Simulation summary

r2SCAN+rVV10 run on RbIF4 (#140) finished: magnetic moment per atom = 0.00 Bohr magnetons per atom
HSE06+D3 run on HgS2O7 (#15) finished: magnetic moment per atom = 0.00 Bohr magnetons per atom
PBE run on NaCl-type zirconium monophosphide finished: magnetic moment per atom = 0.00 Bohr magnetons per atom
r2SCAN+rVV10 run on CsBS2 (C2/c) finished: magnetic moment per atom = 0.00 Bohr magnetons per atom
PBE run on zirconium silicon telluride (#63) finished: magnetic moment per atom = 0.00 Bohr magnetons per atom
r2SCAN+D4 run on Mo2SeS3 (#156) finished: magnetic moment per atom = 0.00 Bohr magnetons per atom
HSE06 run on Na5Lu6AuS12 (#5) finished: magnetic moment per atom = 0.00 Bohr magnetons per atom
r2SCAN+rVV10 run on PbSnO2 (#51) finished: magnetic moment per atom = 0.00 Bohr magnetons per atom
r²SCAN run on Al2(CN2)3 (#12) finished: magnetic moment per atom = 0.00 Bohr magnetons per atom
r²SCAN run on NiRh2Sb2Te4 (#31) finished: magnetic moment per atom = 0.00 Bohr magnetons per atom
r2SCAN+rVV10 run on AgBaN (#139) finished: magnetic moment per atom = 0.00 Bohr magnetons per atom
r²SCAN run on CaLaS2F (#129) finished: magnetic moment per atom = 0.00 Bohr magnetons per atom